First-principles data

| compound | symmetry | system | observed | theory | remark | result |
|---|---|---|---|---|---|---|
| CrIr3Ru2 | Amm2, #38 | - | - | rSCAN | - | density of states within about 0.2 eV of the Fermi level 0.751 states/eV per atom |
| ZnInN | P4/nmm, #129 | - | - | MVS | - | density of states within about 0.2 eV of the Fermi level 0.323 states/eV per atom |
| SrNbPO2 | P4/mmm, #123 | - | - | MS-PBEl | - | density of states within about 0.2 eV of the Fermi level 0.086 states/eV per atom |
| Ti4CrC2N3 | R3m | - | - | r2SCAN-L | - | density of states within about 0.2 eV of the Fermi level 0.242 states/eV per atom; spin polarisation near the Fermi level -25.70 %; largest spin moment on one atom 2.368 μB |
| Nd2Rh2Al | Immm, #71 | at 5 GPa | - | DFT-PBEsol | - | density of states within about 0.2 eV of the Fermi level 2.723 states/eV per atom; spin polarisation near the Fermi level 76.12 %; largest spin moment on one atom 3.017 μB |
| La2Pd4Pt2Al | C2/m, #12 | +3.6% uniaxial strain along [001] | - | DFT-HSE06 | - | density of states within about 0.2 eV of the Fermi level 0.293 states/eV per atom |
| Pb2FeNbO6 | Fm-3m, #225 | on the lattice of Pb2AlNbO6 | unstrained PbFe0.5Nb0.5O3 (alloy, rhombohedral perovskite, R3): ordered moment 0.8 μB (polycrystal, for Fe, 77 K, neutron diffraction) | MS2 | - | density of states within about 0.2 eV of the Fermi level 0.390 states/eV per atom; spin polarisation near the Fermi level -100 %; largest spin moment on one atom 0.857 μB |
| Cu | Im-3m, #229 | - | - | DFT-PBEsol | - | density of states within about 0.2 eV of the Fermi level 0.312 states/eV per atom; mean Fermi velocity 10.67 10⁵ m/s; elastic constant C11 161.9 GPa; elastic constant C12 173.6 GPa; elastic constant C44 120.2 GPa |
| La3SnC2 | I4/mmm, #139 | - | - | DFT-HSE06 | - | density of states within about 0.2 eV of the Fermi level 0.212 states/eV per atom |
| ordered BaHf0.5Zr0.5Sb2 | P2/m, #10 | - | - | DFT-PBEsol | - | density of states within about 0.2 eV of the Fermi level 0.228 states/eV per atom |
| Hf2OsPdP2 | P-4m2, #115 | - | - | WC | - | density of states within about 0.2 eV of the Fermi level 0.029 states/eV per atom |
| Zr5C4O | R-3m, #166 | - | - | DFT-HSE06 | - | density of states within about 0.2 eV of the Fermi level 0.249 states/eV per atom |
| ZnY2Pd3 | P4/mmm, #123 | - | - | DFT-PBEsol | doubtful: the k-mesh, or the interpolation on it, may be too coarse | density of states within about 0.2 eV of the Fermi level 0.493 states/eV per atom |
| Ge3S4Te2 | P3m1, #156 | +0.5% biaxial strain in the (0001) plane | - | r2SCAN+rVV10 | - | density of states within about 0.2 eV of the Fermi level 0.481 states/eV per atom |
| Pt2NiAl3 | P-4m2, #115 | - | - | v2-sregTM | - | density of states within about 0.2 eV of the Fermi level 0.498 states/eV per atom |
| α-TiCr2 | - | at 12 GPa | - | DFT-r2SCAN | - | density of states within about 0.2 eV of the Fermi level 0.483 states/eV per atom |